Calculations on LaNiO4 (P-1) (-1% uniaxial strain along [001]) with DFT-PBEsol yield a magnetic moment of 0.16 μB per atom.
Calculations on Mg2In2O5 (R3m) (+1.5% uniaxial strain along [0001]) with PET-MAD-S 1.6 (machine-learned potential) yield a volume of 13.0 Å³ per atom.